Computed values

manganomanganic oxide (Mn₃O₄) (#141) by r²SCAN+U => energy lowering from the most stable collinear to a spiral spin structure 0.0 meV per magnetic atom, twist rate of the spin spiral 0 ° per nm, angular deviation δθ from collinearity for the nearest twisted spin pair in the magnetic spiral 0.00 degrees, fraction of the spin-twist energy cost canceled by competing exchange interactions 20 %
orthorhombic MnNiGe (Pnma) by DFT (r2SCAN) => energy lowering from the most stable collinear to a spiral spin structure 0.0 meV per magnetic atom, twist rate of the spin spiral 0 ° per nm, angular deviation δθ from collinearity for the nearest twisted spin pair in the magnetic spiral 0.00 degrees, fraction of the spin-twist energy cost canceled by competing exchange interactions 100 %